Simulation summary

| compound | space group | system | functional | surface energy [J/m2] | experimental value |
|---|---|---|---|---|---|
| ordered Zr0.5Ti0.5Si(010) surface | No. 11 | 7.4 Å thick layer | MACE-MPA-0 (machine-learned potential) | 1.88 | - |
| θ-Al2O3(100) surface | - | 5.8 Å thick layer | r²SCAN+D3(BJ)-ATM | 0.90 | Al2O3 (phase not stated): mean surface energy 0.905 J/m² (face) |